Computed values

Ni_2 cluster on α-cristobalite SiO<sub>2</sub>(101) (2.4 OSiMe3/nm², 2.4 OH/nm²) by r²SCAN+rVV10 (remark: this method missed its lab check; reactions weren't searched for, so a lower one may exist) => ΔE (surface-bond-breaking vs lowest-energy intact configuration) -0.71 eV
6-atom Nb cluster on Ru(0001) covered by a full monolayer of H in fcc hollow sites by r²SCAN+rVV10 (remark: this method missed its lab check; reactions weren't searched for, so a lower one may exist) => ΔE (surface-bond-breaking vs lowest-energy intact configuration) -6.72 eV